First-principles data

| Crystal | Case | Theory | Remark | Result |
|---|---|---|---|---|
| molecular O2 at an interstitial site in a-Ga2O3 | Fermi level at the conduction band minimum, against O2 gas | HISS | a learned potential made the glass; not checked against measurements, and a related check on crystals missed; without dispersion | standard deviation over sites beside voids of the formation energy (charge 0) 0.51 eV; standard deviation over sites beside voids of the formation energy (charge -1) 0.56 eV; standard deviation over sites beside voids of the formation energy (charge -2) 0.36 eV |
| interstitial O2 in amorphous InGaZnO_x (In:Ga:Zn = 10:1:1) | Fermi level at the conduction band minimum, against O2 gas | HSE06 | a learned potential made the glass; not checked against measurements, and a related check on crystals missed; without dispersion | standard deviation over sites beside voids of the formation energy (charge 0) 0.43 eV; standard deviation over sites beside voids of the formation energy (charge -1) 0.21 eV; standard deviation over sites beside voids of the formation energy (charge -2) 0.32 eV |
| (H2)_i in a-InGaZnO4 (270 K/ps quench) | Fermi level at the conduction band minimum, against H2 gas | HSE06 | a learned potential made the glass; not checked against measurements | standard deviation over sites beside voids of the formation energy (charge 0, where H2 stays whole) 0.13 eV |
| one added water molecule (whole or as two hydroxyls) in amorphous In-Ga-Zn oxide (In:Ga:Zn = 1:3:6) | Fermi level at the conduction band minimum, against water vapour | HSE06 (relaxed in HSE06) | a learned potential made the glass; not checked against measurements, and a related check on crystals missed; without dispersion | standard deviation over sites beside voids of the formation energy (charge 0, as two hydroxyls) 0.42 eV; standard deviation over sites beside voids of the formation energy (charge 0, as a whole molecule) 0.24 eV |
| interstitial O2 in amorphous InGaZnO_x (In:Ga:Zn = 1:2:1) | Fermi level at the conduction band minimum, against O2 gas | HISS | a learned potential made the glass; not checked against measurements, and a related check on crystals missed; without dispersion | standard deviation over sites beside voids of the formation energy (charge 0) 0.34 eV; standard deviation over sites beside voids of the formation energy (charge -1) 0.38 eV; standard deviation over sites beside voids of the formation energy (charge -2) 0.43 eV |
| an interstitial H2 molecule in amorphous In-Ga oxide (In:Ga = 2:1) | Fermi level at the conduction band minimum, against H2 gas | r2SCAN | a learned potential made the glass; not checked against measurements | standard deviation over sites beside voids of the formation energy (charge 0, where H2 stays whole) 0.11 eV |
| interstitially incorporated O2 molecule in amorphous indium-zinc oxide (In:Zn molar ratio of 1:5) | Fermi level at the conduction band minimum, against O2 gas | HSE06 (relaxed in HSE06) | a learned potential made the glass; not checked against measurements, and a related check on crystals missed; without dispersion | standard deviation over sites beside voids of the formation energy (charge -1) 0.65 eV; standard deviation over sites beside voids of the formation energy (charge -2) 0.74 eV |
| an interstitial N2 molecule in amorphous In-Ga-Zn oxide (In:Ga:Zn = 3:2:1) | Fermi level at the conduction band minimum, against N2 gas | r2SCAN | a learned potential made the glass; not checked against measurements; without dispersion | standard deviation over sites beside voids of the formation energy (charge 0) 0.43 eV |
| interstitially incorporated O2 molecule in amorphous indium-zinc oxide (In:Zn molar ratio of 1:2) | Fermi level at the conduction band minimum, against O2 gas | HSE06 | a learned potential made the glass; not checked against measurements, and a related check on crystals missed; without dispersion | standard deviation over sites beside voids of the formation energy (charge 0) 0.31 eV; standard deviation over sites beside voids of the formation energy (charge -1) 0.30 eV; standard deviation over sites beside voids of the formation energy (charge -2) 0.28 eV |
| an interstitial O2 molecule in amorphous In-Ga-Zn oxide (In:Ga:Zn = 3:1:2) | Fermi level at the conduction band minimum, against O2 gas | HISS | a learned potential made the glass; not checked against measurements, and a related check on crystals missed; without dispersion | standard deviation over sites beside voids of the formation energy (charge 0) 0.71 eV; standard deviation over sites beside voids of the formation energy (charge -1) 0.30 eV; standard deviation over sites beside voids of the formation energy (charge -2) 0.41 eV |
| an interstitial O2 molecule in amorphous In-Ga-Zn oxide (In:Ga:Zn = 1:1:2) | Fermi level at the conduction band minimum, against O2 gas | HSE06 | a learned potential made the glass; not checked against measurements, and a related check on crystals missed; without dispersion | standard deviation over sites beside voids of the formation energy (charge 0) 0.46 eV; standard deviation over sites beside voids of the formation energy (charge -1) 0.54 eV; standard deviation over sites beside voids of the formation energy (charge -2) 0.67 eV |
| molecular O2 at an interstitial site in a-In2O3 | Fermi level at the conduction band minimum, against O2 gas | HISS | a learned potential made the glass; not checked against measurements, and a related check on crystals missed; without dispersion | standard deviation over sites beside voids of the formation energy (charge 0) 0.24 eV; standard deviation over sites beside voids of the formation energy (charge -1) 0.52 eV; standard deviation over sites beside voids of the formation energy (charge -2) 0.62 eV |